Simulation summary

## BiInO4 [Cmmm, No. 65], (001)-plane biaxial strain: +1.5%
vdW-DF3-opt1 results
mean atomic volume: 13.9 Å³/atom

## ordered Ge0.75Si0.25 [P3m1, No. 156], (0001)-plane biaxial strain: +2%
N12-SX results
calculated Eg: 0.45 eV

## Ag2Au3 [C2/m, No. 12], under an applied pressure of 8 GPa
r2SCAN+rVV10 results
calculated Eg: 0.00 eV

## ordered Zn0.5Hg0.5Se0.25Te0.75 [Pmm2, No. 25]
DFT-r2SCAN results
formation energy per atom: -0.40 eV per atom